First-principles data

| formula | space group | theory | remark | net magnetization [Bohr magnetons per atom] |
|---|---|---|---|---|
| hexagonal Ru2B | P63/mmc, hexagonal | r2SCAN | - | 0.0 |
| LaYTeO6 | P321 | r2SCAN | - | 0.0 |
| trigonal Y4CaSi3O13 | P-3, trigonal | r2SCAN+rVV10 | - | 0.0 |
| monoclinic RhGaO3 | C2/m, monoclinic | HSE06 | - | 0.0 |
| monoclinic CoZn2GdN16H32Cl8 | P2/m, monoclinic | r2SCAN+rVV10 | the magnetic order is undecided | 0.1 |
| monoclinic Bi3Sr4Ba4SbTe2 | C2, monoclinic | r2SCAN+rVV10 | - | 0.0 |
| tetragonal Bi2WNb5 | P4mm, tetragonal | r2SCAN | - | 0.0 |
| Ni4As3P2 | P-6m2 | r2SCAN | - | 0.0 |